Compound  Method  Remark  Result
Ag3Sn(001) grown on CuBSe2(110)  r2SCAN+rVV10  this method failed a lab check: work of separation  work of separation 0.56 J/m²
Sb(0001) on TiC(001) (rock salt structure)  r2SCAN+rVV10  -  work of separation 0.58 J/m²; work of adhesion (at most twice the metal's surface energy) 0.58 J/m²; contact angle 23 degrees; spacing 2.58 Å